Calculated properties

the RPA on the volume (on r2SCAN's orbitals) run on monoclinic KSbO2 in C2/c, no. 15 finished: RPA equilibrium volume = 18.38 Å³/atom
r²SCAN run on orthorhombic Y4Ni3Zn in Pmm2, no. 25 finished: bulk modulus B = 75 GPa
r²SCAN run on Zr3CuO in Cmcm finished: volume = 16 Å³/atom
r²SCAN run on fluorite-type NbH2 in Fm-3m, no. 225 finished: crystallographic density D_x = 6.71 g/cc, cohesive energy (E_coh) = 3.97 eV per atom, DOS at E_F = 0.311 per eV per atom; vs measured: cohesive energy = 4.13 eV per atom
r²SCAN run on NiAl3 in Pnma finished: formation energy per atom = -0.4 eV per atom; vs measured: formation enthalpy = -150.6 kJ/mol (orthorhombic, 298 K)
r²SCAN run on monoclinic SrCa4O5 in C2/m, no. 12 finished: modulus of elasticity in shear = 75 GPa, modulus of elasticity = 184 GPa
r²SCAN run on tetragonal ZrInSn in I41/amd, no. 141, (118) face finished: surface energy σ = 0.8 J/m^2
r²SCAN run on Ba6N3Br2F in P-3m1 finished: formation energy per atom = -1.6 eV per atom
r²SCAN run on cubic WRu2Zn in Fm-3m, no. 225, (110) face finished: E_vac − E_F = 4.8 eV
HSE06+D3 run on triclinic C18H5BO2NSClF10 in P-1, no. 2 finished: calculated direct gap E_g^dir = 4.54 eV, crystallographic density D_x = 1.85 g/cc, energy above the lowest-energy combination of other phases = 429 meV atom⁻¹
r²SCAN run on hexagonal Zr5TiN6 in P63/mcm, no. 193, (21-30) face finished: surface energy σ = 2.2 J/m^2
r2SCAN+rVV10 run on tetragonal NaAcS2 in I41/amd, no. 141 finished: formation energy per atom = -2.1 eV per atom
r²SCAN run on tetragonal PdAg4Au4 in I4/mmm, no. 139, (110) face finished: E_vac − E_F = 4.5 eV
r2SCAN+rVV10 run on rhombohedral Ba2CuO2Cl in R-3m, no. 166 finished: modulus of elasticity in shear = 15 GPa, modulus of elasticity = 42 GPa
r²SCAN run on inverse Heusler Fe2CoAl, (110) face finished: surface energy σ = 2.2 J/m^2
r2SCAN+rVV10 run on monoclinic BiO2 in C2/c, no. 15, (001) face finished: surface energy σ = 1.0 J/m^2